r2SCAN gives Ta2Fe3Ge (P63/mmc) a reflectance at 450 nm of 55 %, a reflectance at 550 nm of 54 %, a reflectance at 633 nm of 55 % and a reflectance at 650 nm of 56 %.

r2SCAN+rVV10 gives triclinic AuGeTe (P1) a reflectance at 450 nm of 47 %, a reflectance at 550 nm of 47 %, a reflectance at 633 nm of 49 % and a reflectance at 650 nm of 49 %.

r2SCAN predicts that orthorhombic Sr2Cu3Si5 (strontium copper silicide) (Ibam) has a reflectance at 450 nm of 49 %, a reflectance at 550 nm of 50 %, a reflectance at 633 nm of 50 % and a reflectance at 650 nm of 49 %.

r2SCAN gives CaAu4Zn2Sn (R-3m) a reflectance at 450 nm of 76 %, a reflectance at 550 nm of 75 %, a reflectance at 633 nm of 72 % and a reflectance at 650 nm of 73 %.